{"formula": "the aqueous cleavage of the Si-O bond of Si(OH)3-OSiH3 (a cluster model of SiO2) by H3PO4 with H3O⁺", "case": "3 further explicit waters, etchant at 1 mol/L, its parts already together, associative path", "xc": "ωB97M-V/SMD//B3LYP-D4", "remark": "this method missed its lab check; the change with temperature is unreliable; a lower path may exist", "Gibbs energy of activation at 80 °C taken as the largest increase from the reactants or any preceding minimum [kJ mol⁻¹]": 78.9, "per-bond log10 TST rate (rate in s⁻¹) for 1 M preassociated etchant at T = 80 °C": 1.2, "Gibbs energy of activation at 160 °C taken as the largest increase from the reactants or any preceding minimum [kJ mol⁻¹]": 95.9, "per-bond log10 TST rate (rate in s⁻¹) for 1 M preassociated etchant at T = 160 °C": 1.4}
{"formula": "the aqueous cleavage of the Si-C bond of Si(OH)3-CH=CH2 (a cluster model of a low-k film, as made or after a plasma) by F⁻", "case": "3 further explicit waters, etchant at 1 mol/L, associative path", "xc": "LC-ωPBE-D3(BJ)/SMD//B3LYP-D4", "remark": "this method missed its lab check", "Gibbs energy of activation at 25 °C taken as the largest increase from the reactants or any preceding minimum [kJ mol⁻¹]": 157.8, "log10 of the per-bond transition state theory rate in s⁻¹ at 25 °C in 1 M etchant": -14.8}
{"formula": "SiH2(NEt2)2 adsorbed on hydroxylated anatase TiO2(001), with 4.7 terminal OH per nm²", "case": "coverage 0.39 per nm², reacted: its Si on 1 O, rearranged, and in the adsorbate 1 Si-H bond opened and 1 N-H bond formed, and in the surface 1 O-H bond opened and 1 O-H bond formed", "xc": "rev-vdW-DF2//r²SCAN+rVV10", "remark": "not checked against measurements; electrons probably enter the slab's conduction band, so it's sensitive to the cell and method; the real surface's reconstruction is left out; other products may be lower", "reaction energy for chemisorption from the gas, with reaction at the surface (negative = exothermic) [eV]": -1.78}
{"formula": "CH₃CCH adsorbed on the Al-terminated Al₃Ti(110) surface", "xc": "optB88-vdW//rev-vdW-DF2", "remark": "the same calculation in rev-vdW-DF2 missed its lab check", "surface binding energy of the adsorbate, E_b (negative if bound) [eV]": -2.03, "ΔE_f [CH₄(g)/H₂(g) reference] [eV]": 2.74}
{"formula": "amorphous indium gallium zinc oxide with an atomic ratio of In:Ga:Zn = 2:1:3", "case": "O atom (bonded to 1 In and 2 Zn; to 1 In and 3 Zn without the defect; 3.33 Å from the defect) at an O vacancy (charge 0; the missing O was bonded to 1 In and 2 Zn; nearest metals In at 1.2 Å, Zn at 2.3 Å, Zn at 2.4 Å, In at 3.0 Å and Zn at 3.1 Å)", "xc": "HSE06 on r²SCAN geometries", "remark": "such values missed their lab check; a learned potential made the glass; includes a lasting rearrangement of the glass", "¹⁷O quadrupolar coupling constant C_Q [MHz]": 3.60}
{"formula": "CH₂NH(ads) → CHNH(ads) + H(ads) on NiSi(111) with mixed Ni/Si termination", "xc": "rev-vdW-DF2", "remark": "this method missed its lab check", "activation energy from the adsorbed reactant [eV]": 0.84, "apparent activation barrier, referenced to the gas-phase reactant [eV]": -1.61}
{"formula": "antipolar o-Hf₀.₂₅Zr₀.₇₅O₂ (Pbca) with uncompensated V_O on 6.25% of O sites", "case": "zero external stress, random alloy modelled by one Zr₂₄Hf₈O₆₀ SQS", "xc": "DFT (r2SCAN)", "remark": "not checked against measurements", "shortest cell edge in the pseudocubic setting [Å]": 5.041, "middle pseudocubic lattice parameter [Å]": 5.049, "longest edge of the pseudocubic cell [Å]": 5.259}
{"formula": "O⁻ + TiF⁺ ion-pair channel of gas-phase TiOF under electron impact", "xc": "ωB97M-V//ωB97X-D3(BJ)", "remark": "not checked against measurements; unsure, as CCSD(T) disagrees", "thermochemical onset at 0 K [eV]": 12.06}
{"formula": "clean molybdenum (110) surface", "case": "reaction Mo(NMe2)4 → Mo(NMe2)3* + NMe2* (Mo(NMe2)4 = tetrakis(dimethylamido)molybdenum) at a full inhibitor layer of aniline (bound by aniline → C6H6N* + ½ H2; 2.6 per nm²), less one molecule per cell,, supercell area of 1.54 nm²", "xc": "rev-vdW-DF2//r²SCAN+rVV10", "remark": "not checked against measurements; an unconfirmed saddle", "E_TS relative to the separated reactants [eV]": 0.43, "increase in TS energy caused by the inhibitor, relative to the uninhibited surface, each at its best site [eV]": 4.27}
{"formula": "WN", "sg": "Pm-3m", "case": "H at an interstitial site (Hᵢ), H at its preferred site, with 6 W in its coordination shell", "xc": "DFT (r2SCAN)", "q_Bader(H) [e]": -0.49, "V_Bader(H) [Å³]": 3.5}
{"formula": "the reaction CCHCHCCC* → CCHCHC* + C2* on Al/Ir-terminated IrAl(110)", "xc": "harmonic transition-state theory on r²SCAN+rVV10//rev-vdW-DF2", "remark": "the same calculation in rev-vdW-DF2 missed its lab check on barriers", "log₁₀ of the forward rate constant k_f (s⁻¹) at 200 °C": -5.1, "log₁₀ of the forward rate constant k_f (s⁻¹) at 300 °C": -1.9, "log₁₀ of the forward rate constant k_f (s⁻¹) at 400 °C": 0.3, "log10 of the backward rate constant in site⁻¹ s⁻¹ at 300 °C and unit coverages": -1.4}
{"formula": "α-Al₂O₃", "sg": "R-3c", "case": "O–O complex (Oᵢ–Oᵢ), in the q = -2 charge state", "xc": "DFT (r2SCAN)", "remark": "such values missed their lab check", "initial-state O 1s BE shift vs. pristine bulk (one atom at 1.3 Å from the defect center, lower-valued of 2 distinct environments there) [eV]": -2.13, "initial-state ΔE_B(O 1s) w.r.t. perfect crystal (one atom at r = 1.3 Å from defect center, higher-valued of 2 site types at this r) [eV]": -2.04, "defect-induced change in the 1s binding energy of one oxygen atom 1.5 Å from the center of the defect (initial-state model, relative to the perfect crystal) [eV]": 1.31, "defect-induced change in the 1s binding energy of one oxygen atom 2.6 Å from the center of the defect (initial-state model, relative to the perfect crystal) [eV]": -1.31, "defect-induced change in the 1s binding energy of one oxygen atom 2.8 Å from the center of the defect (initial-state model, relative to the perfect crystal) [eV]": -0.92, "defect-induced change in the 1s binding energy of one oxygen atom 2.9 Å from the center of the defect (initial-state model, relative to the perfect crystal) [eV]": 1.36}